Simulation summary

ordered Ge0.125Si0.875C in F-43m, #216 / DFT (LDA) / electron effective mass 0.31 m0